Computed values

a 3-layer stack of α-In2Se3-type Ga2Se3 (fourfold side up) in AcBbA BaCcB CbAaC stacking (sites lettered from the bottom, anions in capitals) was studied in r2SCAN+rVV10 (remark: not checked against measurements; rough, as the gap is nearly or fully closed), where its E$_b$ per interface equals 16.70 meV/Å², its electrostatic potential step Δφ across the slab (vacuum above minus below) equals 2688.0 mV and its 2D electric polarization along the upward surface normal equals 23.80 pC/m.
Within rev-vdW-DF2, the bilayer of MoSSe (S-Mo-Se from the bottom) over MoSSe (Se-Mo-S from the bottom) along the sliding path from AbA BcB to AbA CaC (at +4% biaxial strain, sites lettered from the bottom, anions in capitals) (remark: not checked against measurements; sensitive to the choice of valence shells) is found to have an interlayer binding energy E$_b$ of 22.31 meV/Å², an interlayer sliding barrier of 19.93 meV per unit cell, an activation energy per unit area for layer sliding of 2.042 meV/Å² and a max. interlayer shear stress of 533 MPa.
Within rev-vdW-DF2, a 5-layer MoSe$_2$ slab with the stacking sequence AbA-BcB-AbA-CaC-AbA (sites lettered from the bottom, anions in capitals) (remark: not checked against measurements; sensitive to the choice of valence shells) is found to have an E$_b$ per interface of 22.60 meV/Å².